With RPBE//r2SCAN+rVV10, we obtain for the reaction O-WF5* + AlMe3 → O-WMeF4* + AlMe2F (ligand swap with a co-reactant; following O-H* + WF6 → O-WF5* + HF; the grafted W is bonded to one O of the surface) on hydroxylated (101) surface of α-cristobalite SiO2, 4.9 OH nm⁻², all single silanols (surface cell area 1.63 nm²) (remark: not checked against measurements; a higher saddle may lie on the way; a lower path may exist) a barrier height referenced to the adsorbed state of 0.75 eV, an apparent activation energy (TS relative to the separated reactants) of 0.71 eV and a barrier for the back reaction of the adsorbed products of 0.16 eV.